According to DFT-r2SCAN, Ir6Zn5Si (Immm) has a Drude plasma energy ħΩ_p of 6.37 eV, a root mean square (RMS) electron velocity on the Fermi surface of 8.43 ×10⁵ m/s, a ρ0 × λ of 10.5 ×10⁻¹⁶ Ω m², a plasma frequency along the direction where it is lowest of 6.14 eV, a largest principal plasma frequency of 6.63 eV and a ρ0λ along the best axis of 9.97 ×10⁻¹⁶ Ω m².